Calculated properties

When Ba2Al7Ge in No. 115 is calculated with DFT (PBEsol), the volume is 22.9 Å³ per atom.